| Formula | Symmetry | Method | θ_D from the mean sound velocity [K] |
|---|---|---|---|
| ScPdGa | P63/mmc | SevenNet-l3i5 (machine-learned potential) | 221.9 |